First-principles data

GGA-PBEsol predicts that interstitial B at the (114)[1-10] symmetric tilt grain boundary in C11b WSi2 (one solute atom per 0.82 nm²) (remark: not checked against measurements) has an interstitial segregation energy from bulk WSi2 at the lowest-energy segregation site (negative if exothermic) of -1.87 eV.
CCSD(T)//ωB97X-D3(BJ) predicts that gaseous GaBr3(SMe2) (name: tribromo(dimethyl sulfide)gallium) (remark: not checked against measurements) has a VIE of 10.07 eV, an adiabatic ionisation energy of 9.42 eV, an adiabatic electron affinity (optimised anion fragmented but still loosely held together) of 1.16 eV and an anion VDE (anion is a weakly bound complex of fragments) of 3.36 eV.
LAK on r2SCAN geometries gives a Zn atom (bonded to 4 O; 3.65 Å from the defect) at interstitial H (charge -1; as H on metal; nearest metals Zn at 1.6 Å, Zn at 1.8 Å, Ga at 2.9 Å, Zn at 3.2 Å and Zn at 3.3 Å) in amorphous Ga-Zn-O with Ga:Zn = 1:1 (remark: such values missed their lab check; a learned potential made the glass; usually not the lowest form at this charge) a ⁶⁷Zn C_Q of 20.5 MHz.
RPBE on rescaled r2SCAN geometries gives the Ru_Mo–F_Mo pair (with F off-center) in Mo (space group Im-3m) (108-site cell, d_pair = 3.30 Å, site-to-site distance 3.15 Å, 2 host neighbors in common, CN(F–Mo) = 5) (remark: the same calculation in r2SCAN missed its lab check on indium's pairs in Cu and Ag; may include binding to the vacancy beside F) an E_bind (> 0 attractive, < 0 repulsive) of 0.250 eV.
r²SCAN predicts that an O atom (bonded to 3 Ga at 1.81 to 1.98 Å) in amorphous In-Ga-O with In:Ga = 1:5 (no defects, quench #7) (remark: such values missed their lab check; a learned potential made the glass) has a C_Q(¹⁷O) of 5.92 MHz and an electric field gradient asymmetry parameter of 0.21.
PBEsol ΔSCF on r2SCAN geometries predicts that the Sr_La–V_O complex in hexagonal La2O3 (space group P-3m1) (charge -1, on the O site with 6 La at 2.73 Å, atom: O with 3 La at 2.33 to 2.40 Å and 1 Sr at 2.45 Å, 2.4 Å from the defect) (remark: such values missed their lab check) has a ΔEB(O 1s) relative to the same site in the perfect lattice of -0.31 eV and an O 1s BE shift referenced to the mean over O sites in the pristine host of -0.19 eV.
optB88-vdW//rev-vdW-DF2 predicts that SiH3 on Rh(211) precovered with C5HF6O2 (hfac) at 1.7 per nm² (1.78 nm² cell, hfac: hexafluoroacetylacetonate) (remark: the same calculation in rev-vdW-DF2 missed its lab check on clean surfaces; an adsorbed state may be short-lived; the layer has a lower arrangement that the search missed; the search may have missed a lower arrangement of the layer) has a formation energy relative to SiH4(g) and H2(g) of -2.28 eV.
PBE0-D3(BJ)/SMD//B3LYP-D4 gives the reaction in water in which H2O2, acting with NH3, oxidizes the Ge–Si bond of GeH3-SiH3 (a molecular model of SiGe) (+3 explicit H2O, [etchant] = 1 mol/L, preassociated, alternative to the lowest path, single-step oxidation) (remark: this method missed its lab check; ωB97M-V's barriers for Ge and SiGe are far above those from measured etch rates) an overall free-energy barrier ΔG‡ (25 °C, largest climb from the reactants or any earlier minimum) of 80.8 kJ/mol.
HSE06 ΔSCF on HSE06+D3(BJ) geometries gives an O atom (bonded to 4 Hf at 2.07 to 2.34 Å; 2.4 Å from the defect's centre; 6.1 Å into the amorphous HfO2 from the other interface) at an O vacancy (charge 0; 6.2 Å into the amorphous HfO2 from the interface) in a stack of non-crystalline HfO2 on top of a single WS2 monolayer (remark: atoms' shifts narrowly missed their lab check; one small model of the interface) an O 1s binding energy shift relative to the average inside the defect-free amorphous HfO2 of 0.28 eV.
RPBE//r2SCAN+rVV10 gives the ligand transfer F* + AlCl(CH3)2 → CH3* + AlFCl(CH3), which hands CH3 to a top Zn atom (originally bonded to 5 F; already with 1 CH3 in place of as many F) on (110) surface of ZnF2 (1.65 nm² supercell) (remark: not checked against measurements) a ΔE_ads before reaction (negative if bound) of -0.95 eV and a reaction energy from the separated reactants to the adsorbed products, before desorption of -0.30 eV.
rev-vdW-DF2 predicts that Co(CO)3(NO)* ⟶ Co(CO)3* + NO* on Co/Si-terminated CoSi(100) with a N(CH3)2 areal density of 2.6 per nm² (supercell area of 1.17 nm²) (remark: this method missed its lab check on clean surfaces' barriers; the layer rearranges into a higher form than its reference, and a lower one may exist; no saddle, as the path falls straight to the products; the top lies below the separated reactants or products) has an apparent barrier along the proposed path, referenced to the gas-phase reactant of -2.05 eV.
PBEsol on r2SCAN geometries predicts that Co_Si in TiSi (space group Pnma) has a magnetic moment on the Co atom of 0 μ_B.
optB88-vdW//rev-vdW-DF2 gives SiH4 adsorbed on Si-terminated MnP-type RhSi(011) (axes b < a < c) precovered with 4.4 CH2CHCH2 per nm² (supercell area of 1.58 nm²) (remark: the same calculation in rev-vdW-DF2 missed its lab check on clean surfaces; it binds differently on the clean surface) an adsorption energy difference from the bare surface (positive if weaker) of 0.05 eV.
r2SCAN+rVV10 predicts that the band of the torsion of CH3 bonded to C (mixed with the Hf-N stretch of N bonded to two C and Hf; one mode per cell) at the reacting site before the step (O)2Hf(NEtMe)2* + H2O → (O)2Hf(NEtMe)(OH)* + HNEtMe (earlier: Hf(NEtMe)4 binds at O-H and loses NEtMe as HNEtMe, then the grafted group loses NEtMe as HNEtMe to another O-H) on amorphous SiO2 with 4.1 OH/nm² (1.5 nm² surface cell) (remark: such values missed their lab check in r2SCAN+rVV10; one small patch, and a learned potential made the glass; less sure, as it couples to atoms that were held) has a harmonic frequency ω of 311 1/cm.
DD-PBE0 on HSE06 geometries predicts that Ba on Hf's site next to Ta on Hf's site in monoclinic HfO2 (space group P21/c) (charge 0, spin 1/2, about C1 symmetry, nucleus: Ta with 7 O at 1.85 to 2.24 Å, part of the defect, 4.68 Å from the atom with the most spin) (remark: this charge is never the stable one) has a ∫(ρ↑ − ρ↓) dV over the atom's Voronoi cell of 0.000 electrons.
optB88-vdW//rev-vdW-DF2 gives the reaction Sc(Me-amd)3(g) + 3 AlH3(N(CH3)3)(g) → Al3Sc(s) + 3 N(CH3)3(g) + 3 CH3CHNCH3(g) + 3 HCN(g) + 6 H2(g) (Me-amd: N,N'-dimethylacetamidinate) (remark: this method missed its lab check, putting depositions too far uphill) a free energy of reaction, ΔGr, at 300 °C and a partial pressure of 1 bar for each gas of -0.76 eV.